| crystal | symmetry | case | theory | conduction band minimum below the vacuum level [eV] |
|---|---|---|---|---|
| Ga$_{3}$InP$_{3}$As | R3m, No. 160 | (11$\bar{2}$0) slab, 5.9 Å film | HSE | 4.6 |